1. FrCuF3 (space group I4/mcm, No. 140): r2SCAN electron effective mass mn* (density of states) 4.9 m_0, effective conduction band density of states (300 K) 2.7e+20 per cm³, energy separation to the next conduction band of the same spin 0.02 eV, effective mass (holes) 4.8 m_0, hole DOS mass mdh 4.5 m_0, valence band effective density of states Nv at 300 K 2.4e+20 per cm³
2. SrMn(SO4)2 (space group R-3): r²SCAN+U electron effective mass mn* (density of states) 0.45 m_0, effective conduction band density of states (300 K) 7.7e+18 per cm³, energy separation to the next conduction band of the same spin 2.15 eV, E_CBM(opposite spin) − E_CBM 0.16 eV, effective mass (holes) 4.3 m_0, hole DOS mass mdh 6.1 m_0
3. CsRbPtTe2 (space group Imm2): r²SCAN+rVV10 electron effective mass mn* (density of states) 2.0 m_0, effective conduction band density of states (300 K) 6.9e+19 per cm³, splitting between the lowest and second-lowest conduction bands 1.70 eV, effective mass (holes) 1.1 m_0, hole DOS mass mdh 1.5 m_0, valence band effective density of states Nv at 300 K 4.4e+19 per cm³
4. VO2 (space group Cc): r²SCAN+U electron effective mass mn* (density of states) 4.4 m_0, effective conduction band density of states (300 K) 2.3e+20 per cm³, energy separation to the next conduction band of the same spin 0.15 eV, E_CBM(opposite spin) − E_CBM 0.87 eV, effective mass (holes) 4.9 m_0, hole DOS mass mdh 3.6 m_0
5. Y3AsSe6 (space group Cmc2_1, No. 36): r²SCAN+rVV10 electron effective mass mn* (density of states) 0.86 m_0, effective conduction band density of states (300 K) 2e+19 per cm³, splitting between the lowest and second-lowest conduction bands 0.85 eV, effective mass (holes) 1.5 m_0, hole DOS mass mdh 3.3 m_0, valence band effective density of states Nv at 300 K 1.5e+20 per cm³
6. Ca4Bi2O (space group P2_1/m, No. 11): r²SCAN+rVV10 electron effective mass mn* (density of states) 0.13 m_0, effective conduction band density of states (300 K) 1.2e+18 per cm³, splitting between the lowest and second-lowest conduction bands 0.17 eV, effective mass (holes) 0.39 m_0, hole DOS mass mdh 0.59 m_0, valence band effective density of states Nv at 300 K 1.1e+19 per cm³
7. La3BiSn4O14 (space group R-3m, No. 166): r2SCAN electron effective mass mn* (density of states) 0.56 m_0, effective conduction band density of states (300 K) 1e+19 per cm³, splitting between the lowest and second-lowest conduction bands 1.21 eV, effective mass (holes) 2.9 m_0, hole DOS mass mdh 11 m_0, valence band effective density of states Nv at 300 K 9.4e+20 per cm³
8. LiTiIrSi (space group F-43m, No. 216): r2SCAN electron effective mass mn* (density of states) 1.5 m_0, effective conduction band density of states (300 K) 4.5e+19 per cm³, splitting between the lowest and second-lowest conduction bands 0.79 eV, effective mass (holes) 0.99 m_0, hole DOS mass mdh 4.4 m_0, valence band effective density of states Nv at 300 K 2.3e+20 per cm³
9. BaCaCdBi2 (space group Cmc21): r²SCAN+rVV10 electron effective mass mn* (density of states) 0.29 m_0, effective conduction band density of states (300 K) 3.9e+18 per cm³, splitting between the lowest and second-lowest conduction bands 0.32 eV, effective mass (holes) 0.23 m_0, hole DOS mass mdh 0.31 m_0, valence band effective density of states Nv at 300 K 4.3e+18 per cm³
10. K2NiTeO6 (space group R3): r²SCAN+U electron effective mass mn* (density of states) 10 m_0, effective conduction band density of states (300 K) 8.5e+20 per cm³, splitting between the lowest and second-lowest conduction bands 0.34 eV, effective mass (holes) 19 m_0, hole DOS mass mdh 26 m_0, valence band effective density of states Nv at 300 K 3.4e+21 per cm³
11. KDy2Cl7 (space group P2_1/c, No. 14): r²SCAN+rVV10 electron effective mass mn* (density of states) 2.0 m_0, effective conduction band density of states (300 K) 7e+19 per cm³, splitting between the lowest and second-lowest conduction bands 0.00 eV, effective mass (holes) 6.1 m_0, hole DOS mass mdh 5.9 m_0, valence band effective density of states Nv at 300 K 3.6e+20 per cm³
12. CaVF6 (space group P-1): r²SCAN+U electron effective mass mn* (density of states) 13 m_0, effective conduction band density of states (300 K) 1.2e+21 per cm³, energy separation to the next conduction band of the same spin 0.00 eV, E_CBM(opposite spin) − E_CBM 0.73 eV, effective mass (holes) 21 m_0, hole DOS mass mdh 14 m_0
13. ThH2I2 (space group R-3m): r²SCAN+rVV10 electron effective mass mn* (density of states) 5.2 m_0, effective conduction band density of states (300 K) 3e+20 per cm³, splitting between the lowest and second-lowest conduction bands 0.00 eV, effective mass (holes) 1.1 m_0, hole DOS mass mdh 2.1 m_0, valence band effective density of states Nv at 300 K 7.4e+19 per cm³
14. K2ClF6 (space group C2/m, No. 12): r2SCAN electron effective mass mn* (density of states) 29 m_0, effective conduction band density of states (300 K) 3.8e+21 per cm³, energy separation to the next conduction band of the same spin 2.41 eV, effective mass (holes) 21 m_0, hole DOS mass mdh 15 m_0, valence band effective density of states Nv at 300 K 1.5e+21 per cm³
15. C6H6CuN2O4 (space group C2/c): r²SCAN+rVV10 electron effective mass mn* (density of states) 18 m_0, effective conduction band density of states (300 K) 1.8e+21 per cm³, energy separation to the next conduction band of the same spin 0.00 eV, effective mass (holes) 11 m_0, hole DOS mass mdh 7.4 m_0, valence band effective density of states Nv at 300 K 5e+20 per cm³
16. CoAsTe (space group P2_13, No. 198): r2SCAN electron effective mass mn* (density of states) 4.8 m_0, effective conduction band density of states (300 K) 2.6e+20 per cm³, splitting between the lowest and second-lowest conduction bands 0.00 eV, effective mass (holes) 0.40 m_0, hole DOS mass mdh 2.2 m_0, valence band effective density of states Nv at 300 K 8.2e+19 per cm³
17. Li3Er3SnS8 (space group R-3m): r2SCAN electron effective mass mn* (density of states) 0.35 m_0, effective conduction band density of states (300 K) 5.2e+18 per cm³, splitting between the lowest and second-lowest conduction bands 1.65 eV, effective mass (holes) 1.0 m_0, hole DOS mass mdh 3.3 m_0, valence band effective density of states Nv at 300 K 1.5e+20 per cm³
18. La5MnOs3O16 (space group P-1, No. 2): r²SCAN+U electron effective mass mn* (density of states) 2.8 m_0, effective conduction band density of states (300 K) 1.2e+20 per cm³, energy separation to the next conduction band of the same spin 0.01 eV, effective mass (holes) 9.0 m_0, hole DOS mass mdh 6.6 m_0, valence band effective density of states Nv at 300 K 4.3e+20 per cm³
19. NaPO2F2 (space group P-1): r2SCAN electron effective mass mn* (density of states) 0.59 m_0, effective conduction band density of states (300 K) 1.1e+19 per cm³, splitting between the lowest and second-lowest conduction bands 2.26 eV, effective mass (holes) 39 m_0, hole DOS mass mdh 17 m_0, valence band effective density of states Nv at 300 K 1.7e+21 per cm³
20. BaCuP (space group I4_1md, No. 109): r2SCAN electron effective mass mn* (density of states) 0.18 m_0, effective conduction band density of states (300 K) 1.9e+18 per cm³, splitting between the lowest and second-lowest conduction bands 1.10 eV, effective mass (holes) 0.49 m_0, hole DOS mass mdh 2.3 m_0, valence band effective density of states Nv at 300 K 8.5e+19 per cm³
21. RbNdMnTe3 (space group Cmcm, No. 63): r²SCAN+rVV10 electron effective mass mn* (density of states) 2.6 m_0, effective conduction band density of states (300 K) 1.1e+20 per cm³, energy separation to the next conduction band of the same spin 0.00 eV, effective mass (holes) 1.2 m_0, hole DOS mass mdh 2.0 m_0, valence band effective density of states Nv at 300 K 6.9e+19 per cm³
22. Y2CuPdO6 (space group P21/c): r2SCAN electron effective mass mn* (density of states) 4.0 m_0, effective conduction band density of states (300 K) 2e+20 per cm³, energy separation to the next conduction band of the same spin 0.00 eV, E_CBM(opposite spin) − E_CBM 0.93 eV, effective mass (holes) 1.1 m_0, hole DOS mass mdh 2.1 m_0
23. C2N3S3 (space group P2_1/c, No. 14): r²SCAN+rVV10 electron effective mass mn* (density of states) 5.4 m_0, effective conduction band density of states (300 K) 3.1e+20 per cm³, energy separation to the next conduction band of the same spin 0.00 eV, effective mass (holes) 13 m_0, hole DOS mass mdh 9.8 m_0, valence band effective density of states Nv at 300 K 7.7e+20 per cm³
24. Sr2CuZn2P3 (space group P63/mmc): r2SCAN electron effective mass mn* (density of states) 1.2 m_0, effective conduction band density of states (300 K) 3.3e+19 per cm³, splitting between the lowest and second-lowest conduction bands 0.07 eV, effective mass (holes) 0.38 m_0, hole DOS mass mdh 0.86 m_0, valence band effective density of states Nv at 300 K 2e+19 per cm³